{"formula": "β-tin-type InSb", "sg": "I-4m2", "xc": "DFT (PBEsol)", "calculated band gap [eV]": 0.0, "lab value": "InSb (F-43m): band gap 0.17 eV (298 K)"}